Compound	Space group	System	Theory	Remark	Adsorption energy per F atom relative to ½ F2 (negative = bound, no ZPE) [eV]
TaAs	I41md	free-standing 1.17 nm thick (001) film, 8 atomic layers, unlike faces with the top one Ta-terminated, with 8.4 F atoms/nm² adsorbed in an ordered layer on the top face	RPBE on rescaled r²SCAN geometries	not checked against measurements	-4.69